Computed values

orthorhombic Cu2F3 in Imm2; r²SCAN+U; mean Bader basin volume (Cu) 10.6 Å³; mean Bader basin volume (F) 13.3 Å³
cubic GdLiPtSn in F-43m; r²SCAN; volume 19.2 Å³/atom
tetragonal As2BaPd2 in I4/mmm; r²SCAN; electrons per atom (filled shells, As 4p) 3.8; band centre from the Fermi level (filled shells, As 4p) -3.31 eV
tetragonal CdMgS2 in I41/amd; r²SCAN shifted to the HSE06 gap; refractive index at long wavelengths 2.46; electronic permittivity 6.06; refractive index at 589 nm 2.59; birefringence at long wavelengths 0.059; birefringence at 589 nm 0.078; onset of direct absorption at 1 per μm 3.44 eV
CsAuThTe3 in Cmcm; r²SCAN+rVV10; mean Bader charge (Cs) 0.77 e; mean Bader charge (Au) -0.41 e; mean Bader charge (Th) 2.05 e; mean Bader charge (Te) -0.81 e
cubic CaPd4Sn12 in Im-3; r²SCAN; volume 24.9 Å³/atom
orthorhombic CoMgP in Pnma; r²SCAN; volume 13.0 Å³/atom
Sr2EuCu2GaO7 in Ima2, 151Eu Mössbauer spectrum; r²SCAN; isomer shift against EuF3 (Eu) 0.3 mm/s
RbCdGeAs2 in P-1; r²SCAN+rVV10; calculated least direct gap 1.12 eV
RhPt2Al4 in R-3m; r²SCAN; plasma frequency 4.85 eV; rms Fermi velocity 10.5 ×10⁵ m/s; resistivity times mean free path 22.2 ×10⁻¹⁶ Ω m²; lowest plasma frequency 3.55 eV; highest plasma frequency 5.38 eV; resistivity times mean free path along best axis 17.9 ×10⁻¹⁶ Ω m²
monoclinic O4PtS in C2/c; r²SCAN; nearest neighbours (S–O) 1.48 Å; nearest neighbours (Pt–O) 2.02 Å
CsYTe3O8 in R-3; r²SCAN; field gradient Vzz (Cs) -8.75 ×10²¹ V/m²; field gradient's asymmetry (Cs) 0.00; quadrupole coupling size (Cs) 0.725 MHz; highest NQR line (Cs) 0.155 MHz; field gradient Vzz (Te) -50.8 ×10²¹ V/m²; field gradient's asymmetry (Te) 0.66
monoclinic CuNiTe4 in C2/m; r²SCAN; states at the Fermi level per eV per atom of its element (Cu 3d) 0.16; states at the Fermi level per eV per atom of its element (Ni 3d) 0.45; states at the Fermi level per eV per atom of its element (Te 5s) 0.021; states at the Fermi level per eV per atom of its element (Te 5p) 0.45
orthorhombic AgAuIn2 in Amm2; r²SCAN; states at Fermi level with spin-orbit coupling 0.30 per eV per atom
Ca2MgZn in Cmcm; r²SCAN; unscreened plasma energy of free electrons 4.19 eV; least unscreened plasma energy over polarisations 3.23 eV; lowest plasmon 10.50 eV; plasmonic quality −ε1/ε2 at 633 nm 1.5; sunlight absorbed by an opaque piece 25 %; daylight through a 10 nm film 46 %
tetragonal As2CuRhSr in I-4m2; r²SCAN; elastic constant (C11) 134 GPa; elastic constant (C12) 39.8 GPa; elastic constant (C13) 44.9 GPa; elastic constant (C33) 40.7 GPa; elastic constant (C44) 34.4 GPa; elastic constant (C66) 22.4 GPa